Simulation summary

| Compound | Space group | Theory | Mean ε2 over 800–2500 nm (interband only, no Drude term) |
|---|---|---|---|
| ScPtP | P2$_1$/m | DFT (r2SCAN) | 17 |